First-principles data

According to rev-vdW-DF2//r2SCAN+rVV10, the reaction O-[C4H12NSi]* + Ru(acac)3 → O-Ru(acac)2* + [C4H12NSi]acac (Ru(acac)3 = tris(acetylacetonato)ruthenium) at a full inhibitor layer of bis(dimethylamino)dimethylsilane (bound by SiMe2(NMe2)2 + H* → SiC4H12N* + C2H7N; 2.1 per nm²) on a-SiO₂ with a surface OH coverage of 4.1 per nm² (supercell area of 1.45 nm²) (remark: not checked against measurements; one patch of a glass that a learned potential made; the slab has a lower form) has a reaction energy to the adsorbed products, relative to the separated reactants of 2.37 eV and a ΔE_rxn (separated reactants → separated products) of 2.27 eV.

At the r2SCAN+rVV10 level, the etch step *IrBr2 + *Br → IrBr3(g) (the Ir is an adatom, and takes Br from the terrace) on Ir(111) with 3.9×10¹⁴ Br/cm² on its terrace (cell area 1.02 nm²) (remark: not checked against measurements) shows a ΔE to the adsorbed final state, prior to desorption of 0.06 eV.

At the r2SCAN+rVV10//rev-vdW-DF2 level, the bond scission of adsorbed SiHF₂ that gives SiF₂* and H* on molybdenum (111) (remark: not checked against measurements) shows a ΔEr (each adsorbed species calculated separately) of -0.10 eV.

According to optB88-vdW//rev-vdW-DF2, the reaction Rh(Me-amd)(CO)2* → Rh(Me-amd)(CO)* + CO* on Al/Rh-terminated RhAl(110) (Me-amd: N,N'-dimethylacetamidinate) (remark: this method puts whole depositions too far uphill) has a ΔEr (each adsorbed species calculated separately) of -0.68 eV.

At the r2SCAN on r2SCAN+rVV10 geometries level, the reaction P=O + H2O → P(OH)-OH of one molecule with one P=O bond in borophosphosilicate glass with three B and two P to 14 Si (modelled as Si28B6P4O75) (at one 1.46 Å bond picked for a low product, with the attacked P bonded to 4 O, and the double bond's O to 1 P) (remark: the same calculation in r2SCAN+rVV10 missed its lab check on reaction energies; the glass is a bond-switching model; other bonds change too) shows an energy of the product minus that of the free molecule plus the empty glass of -0.64 eV.

At the rev-vdW-DF2//r2SCAN+rVV10 level, the reaction Ru(CO)3(dmbd·H)* + H2 → RuH(CO)3(dmbd·H)* + H* (with that H on an atom that held the fragment) on amorphous Ta2O5 with 4.7 OH per nm², carrying the product of O-H* + Ru(dmbd)(CO)3 → O-Ru(CO)3(dmbd·H)* (supercell area of 1.27 nm²) (remark: not checked against measurements; a product has no bond to the surface, and might desorb; one patch of a glass that a learned potential made; other bonds change too; the precursor's own reaction is doubtful; the slab has a lower form) shows a reaction energy to the adsorbed products, relative to the separated reactants of -0.04 eV.

At the r2SCAN+rVV10//rev-vdW-DF2 level, the reaction CNH* → NH* + C* on Si-terminated MnP-type RhSi(011) (axes b < a < c) (remark: not checked against measurements) shows a ΔEr (each adsorbed species calculated separately) of 1.24 eV.

According to RPBE//rev-vdW-DF2, the reaction CH₂CHCH₂* + O* → CH₂CHCH* + OH* on the Ru(0001) surface (remark: not checked against measurements) has a ΔEr (each adsorbed species calculated separately) of 0.40 eV.